DFT results

crystal	symmetry	case	theory	result
HfVN2	P4/mmm	spins alternating (100) planes	DFT (PBEsol)	ρ_calc 10.45 g/cc; ⟨dNN⟩ 2.166 angstrom
γ-HAlO2	Cmc2_1	+1.6% biaxial strain in the (010) plane	GW (G₀W₀@PBE)	calculated direct gap Eg,dir 8.005 eV
Ag3Cu3Sn2	Pm	-	PET-OMat-S (machine-learned potential)	heat of formation 0.04 eV atom⁻¹
RuTiSi4	R-3m	-	DFT (PBEsol)	mean density of states in a window of roughly ±0.2 eV centred on EF 0.382 states/eV per atom